According to r2SCAN+rVV10, MgCdZn2S4 [#82] has a bulk modulus of 71 GPa.
At the r2SCAN level, CeBiHf6Si8O32 [#8] shows a bulk modulus of 213 GPa.
At the r2SCAN level, Ca2ZnGa [#11] shows a bulk modulus of 37 GPa.
At the r2SCAN level, Gd2Si2O7 [Pnma] shows a bulk modulus of 117 GPa.
According to r2SCAN, Bi2HfO4S [#123] has a bulk modulus of 130 GPa.
At the r2SCAN level, AlW6N9 [#193] shows a bulk modulus of 261 GPa.
According to PBEsol, ZrWMo [Imma] has a bulk modulus of 214 GPa.
According to r2SCAN+rVV10, NaGaO2 [#166] has a bulk modulus of 141 GPa.
At the r2SCAN level, Rb4NaSnWO3F9 [#160] shows a bulk modulus of 31 GPa.
According to r2SCAN, PaHfO4 [#13] has a bulk modulus of 158 GPa.
According to r2SCAN, RbRu2O6 [#193] has a bulk modulus of 57 GPa.
At the r2SCAN level, Ti2CoAl3 [#25] shows a bulk modulus of 126 GPa.
According to r2SCAN+rVV10, SnHPO3 [#9] has a bulk modulus of 22 GPa.
According to r2SCAN, Sc3Hf2Hg2B8 [#164] has a bulk modulus of 149 GPa.
At the r2SCAN+rVV10 level, Cs6HfTeF8 [Fm-3m] shows a bulk modulus of 24 GPa.
According to r2SCAN, Mo36N19 [Cm] has a bulk modulus of 321 GPa.